hydroxylated monoclinic ZrO2(-111), with 4.5 bridging OH per nm², O atom (bonded to H and C, and to Zr of the surface; donating an H bond to O) of intact adsorbed iPrOH, coverage 0.75 per nm² by PBEsol ΔSCF on r2SCAN+rVV10 geometries (remark: its lab check passed, but had no case like this; a bond of the surface opens) → O 1s core-electron binding energy (CEBE) from the adsorbate-free substrate's vacuum level on a scale anchored to one measured line 537.10 eV, ΔBE(O 1s) vs. the substrate peak 2.27 eV
3C-CSi, germanium interstitial (Ge_i), in the lowest form on its migration path by DFT (PBEsol) (remark: not checked against measurements) → V_rel (q = +4, EF = VBM) 13.2 Å^3, charge-state +4 relaxation volume, Fermi level pinned to the conduction band edge 10.7 Å^3
reaction Ru(EtCp)(dmpd)* → Ru(EtCp)* + dmpd* on Ru(0001) precovered with 1.3 (EtCp) per nm², 1.59 nm² cell, dmpd: 2,4-dimethylpentadienyl by rev-vdW-DF2 (remark: this method missed its lab check on clean surfaces' barriers; only an estimate, as no saddle converged) → transition-state energy relative to the adsorbed reactant 2.26 eV, ETS relative to the gas-phase reactant 1.06 eV
Σ3 (110) twist grain boundary in diamond-cubic Si by DFT (r2SCAN) (remark: from thin grains and few k-points, so it can be tenths of an eV off) → calculated band-gap energy 0.98 eV
vacancy-compensated Be-doped wurtzite Al0.67Sc0.33N (Be on 6.25% of cation sites, vacancies on 2.08% of N sites), stress-free, one quasi-random Al29Sc16Be3N47 cell by DFT (PBEsol) (remark: not checked against measurements) → cell length a 3.257 Å, cell length c 4.957 Å
protolytic elimination of CH4 from Al(CH3)2Cl + HCOOH to form Al(HCOO)(CH3)Cl in the gas phase by ωB97X-D3(BJ) → ΔrS(298 K, 1 bar) -47.2 J/(mol K), zero-point energy correction to the reaction enthalpy 1.8 kJ mol⁻¹
amorphous 1:3:6 indium-gallium-zinc oxide, O atom (neighbours Ga at 1.90 Å (which has 3 O), Zn at 1.97 Å (4 O), Zn at 2.09 Å (5 O), Zn at 2.20 Å (4 O); 2.43 Å from the defect) at an O vacancy holding one H (charge 0; as H on metal; the missing O was bonded to 1 Ga and 2 Zn; nearest metals Ga at 1.7 Å, Zn at 1.8 Å, Zn at 2.2 Å, Zn at 2.6 Å and Ga at 3.2 Å) by HSE06 on r2SCAN geometries (remark: not checked against measurements; a learned potential made the glass; this form is never the stable one in HSE06) → oxygen-17 isotropic hyperfine coupling (HFC) -3.6 MHz, principal value of A(¹⁷O) with the smallest magnitude 3.2 MHz, ¹⁷O hyperfine coupling Ayy (intermediate-magnitude principal value) 3.3 MHz, ¹⁷O hyperfine coupling Azz (largest-magnitude principal value) -17.1 MHz
HfO4Si (I4_1/amd, #141), hydrogen-boron pair (H_i–B_Si), in its lowest form at each charge by hybrid DFT (HSE06) (remark: the pair may not be bound; not checked against measurements) → (0/-2) defect level above the top of the valence band 5.77 eV, shift per unit pressure of the (0/-2) defect level measured from the valence band edge, ET − EV 18 meV/GPa, linear pressure coefficient of E_CBM − ε(0/-2) 7 meV/GPa
gas-phase ion-pair formation e⁻ + ZrF4(PMe3) → ZrF3(PMe3)⁺ + F⁻ + e⁻ by r2SCAN-D4//ωB97X-D3(BJ) (remark: not checked against measurements) → thermochemical threshold at 0 K 8.83 eV
gas-phase dissociative electron attachment e⁻ + SnMe2Cl2 → SnMe2Cl + Cl⁻ by r2SCAN-D4//ωB97X-D3(BJ) (remark: not checked against measurements) → thermochemical threshold at 0 K 0.42 eV
tetragonal HfO2 (P42/nmc) whose cation sites are 6.25% Y and 3.12% Si and whose O sites are 1.56% vacant for charge compensation, stress-free, one quasi-random Hf29Y2SiO63 cell by DFT (r2SCAN) (remark: the same calculation in r2SCAN+rVV10 missed its lab check; the tetragonal cell is distorted, and is tetragonal only on average; the atoms moved further after the cell was relaxed, which leaves some stress) → mean static dielectric constant at fixed strain 33.1, smallest eigenvalue of the static εr tensor at zero strain change 21.6, intermediate principal clamped static permittivity ε^S 35.8, largest principal static εr at constant strain 42.0
Si adatom on Ni-terminated δ-Ni2Si(100), ideal cut, lowest-energy termination by r2SCAN + transition-state theory with r2SCAN vibrations (remark: this method missed its lab check on pure metals' adatoms) → log10 of the in-plane defect diffusivity perpendicular to [010] in cm²/s at 300 °C -8.7, log10 of the surface diffusion coefficient for mass transport times layer thickness, δD_s in cm³/s, at 100 °C across [010] for the stoichiometric crystal -28.0, log10 of the surface diffusion coefficient for mass transport times layer thickness, δD_s in cm³/s, at 300 °C across [010] for the stoichiometric crystal -21.5, log10 of the surface diffusion coefficient for mass transport times layer thickness, δD_s in cm³/s, at 400 °C across [010] for the stoichiometric crystal -19.8
clean NiAl(110) with adsorbed SiF2, coverage 1.08 per nm², intact by r2SCAN+rVV10 → slab deformation energy 0.22 eV, adsorbate preparation energy 0.00 eV, E_int between the deformed adsorbate and surface -2.76 eV, ΔEc,nl on adsorption (nonlocal dispersion term) -0.22 eV, ΔE_ZPE on adsorption 0.06 eV, ω_max of the adsorbate (harmonic) 865 cm-1
pristine (100) surface of TiN, reaction MoO2Br2 → MoO2Br2* (between the inhibitors) at a full inhibitor layer of aniline (bound by aniline → C6H6N* + ½ H2; 4.5 per nm²), 1.78 nm² cell by optB88-vdW//r2SCAN+rVV10 (remark: not checked against measurements) → energy change of reaction from isolated reactants to adsorbed products -2.26 eV
aqueous cleavage of the Ga-O bond of Ga(OH)2(H2O)-OZn(OH)(H2O)2 (a cluster model of an oxide of In, Ga, Zn or Sn, such as IGZO or ITO) by acid hydrolysis with H3O⁺, 3 further explicit waters, etchant at 1 mol/L, hydrolysis by ωB97M-V/C-PCM//B3LYP-D4 (remark: this method missed its lab check; the change with temperature is unreliable; the metal has fewer neighbors than in many solids, so may react far more easily than its film; the metal may hold too few waters; ωB97M-V's barriers on metals are below measured ones; forms with a further bridge, which can be much lower, were left out) → log10 of the Eyring rate constant per bond (s⁻¹) at 80 °C and 1 M etchant 1.4, log10 of the Eyring rate constant per bond (s⁻¹) at 160 °C and 1 M etchant 3.4
HfO2/SiO2 dielectric stack on the (001) surface of Si0.5Ge0.5 constrained in plane to the Si lattice constant, Si atom (bonded to 2 O at 1.62 to 1.65 Å and 2 Si at 2.38 to 2.40 Å; 0.3 Å into the Si0.5Ge0.5 from the Si0.5Ge0.5/SiO2 interface at the channel's lower face) in a stack by hybrid DFT (HSE06) (remark: one small model of the interface; the alloy is an ordered stand-in) → IAO atomic charge of silicon in the electronic ground state 1.08 e